At the GGA-PBEsol level, TiWTe8 in P422 (+2.4% biaxial strain in the (001) plane, other dimensions held) shows an average nearest-neighbor distance of 2.827 Å, a shortest center-to-vertex distance in the W coordination polyhedron of 2.822 Å and a longest center-to-vertex distance in the W coordination polyhedron of 2.822 Å.
According to HSE06@PBE, a two-dimensional (2D) nanosheet of ordered AlSe$_{0.5}$S$_{0.5}$ (lattice fixed to that of Ga$_2$SeS) (remark: doubtful) has a CBM depth below vacuum of 3.52 eV.
At the GGA-PBE level, AlCu$_2$O$_4$Sc in No. 12 (remark: doubtful) shows a direction-averaged hole mass m$_h$ (harmonic mean) of 5.740 m0.
According to revTPSS, InKS$_2$ in No. 166 (lattice fixed to that of AgInS$_2$) has a calculated energy band gap of 2.74 eV.
At the GGA-PBEsol level, N$_6$NbTi$_2$W$_3$ in No. 156 shows a formation enthalpy of -1.00 eV/atom.
According to HSE06@PBE, Al$_2$LuO$_6$Y in No. 123 (at a pressure of 4.5 GPa) has a calculated energy band gap of 4.81 eV.
At the r²SCAN level, ordered PbS$_{0.75}$Se$_{0.25}$ in No. 47 (biaxial ε$_∥$ = -1.2%, (001) plane) shows a ΔE vs. the undeformed cell of 2.675 meV atom⁻¹ and an average in-plane stress (tensile positive) of -1.299 GPa.
According to r²SCAN, Ag has a density of electronic states g(E) within roughly 0.2 eV on either side of the Fermi level of 0.243 states/eV per atom and a mean magnitude of the group velocity on the Fermi surface of 15.13 10⁵ m/s.